{"formula": "triclinic TiSn2Te3Se3", "sg": "P1, #1", "xc": "LDA", "remark": "doubtful: it includes the strain energy of another functional's geometry", "energy of mixing from Sn2TiSe6 and Sn2TiTe6 in the P-31m structure [meV/atom]": -0.486}